DFT results

Q: What does DFT (PBEsol) give for Al2NP (P-4m2) (constrained to the Ga2NP lattice)?
A: The K0 is 105 GPa.

Q: What does PET-OMat-S (machine-learned potential) give for BiBrCa2 (P-6m2)?
A: The K0 is 23 GPa.

Task: estimate the GFN1-xTB (tight binding) result for Al7P4As3 (Cm).
Answer: K0 69 GPa

Task: estimate the MACE-MPA-0 (machine-learned potential) result for GePt2Si (P2_1/c).
Answer: K0 165 GPa

Task: estimate the MACE-MPA-0 (machine-learned potential) result for Pt3Ir5Si4 (P3m1).
Answer: K0 193 GPa

Q: What does SevenNet-l3i5 (machine-learned potential) give for Al2Co3Ni3 (P-6m2)?
A: The K0 is 183 GPa.

Q: What does PET-MAD-S 1.6 (machine-learned potential) give for CGeSZn (Pmm2)?
A: The K0 is 106 GPa.

Q: What does DFT (PBEsol) give for AlGaInN3 (P3m1)?
A: The K0 is 168 GPa.